1. Ti3Au2NiInAl2 (Amm2): PBEsol near-Fermi-level density of states (DOS, window half-width ≈ 0.2 eV) 0.826 states/eV per atom, isotropic shear modulus μ (Hill approximation) 55.08 GPa, polycrystalline Young's modulus (Hill) 146.2 GPa, VRH Poisson's ratio 0.327, longitudinal wave velocity of the polycrystalline aggregate 4.921 km s⁻¹, vt (polycrystal) 2.496 km s⁻¹
2. Zr4FeCo (I422, No. 97): r2SCAN volume per atom 18.5 Å3/atom
3. ordered AlP0.75Sb0.25 (R3m, No. 160), +2.4% uniaxial strain parallel to [0001]: GFN1-xTB (tight binding) strain energy 4.585 meV atom⁻¹, uniaxial stress σ (positive in tension) 2.742 GPa
4. Mg2HgS3 (Cc): PET-OMAD-S (machine-learned potential) compression modulus 57 GPa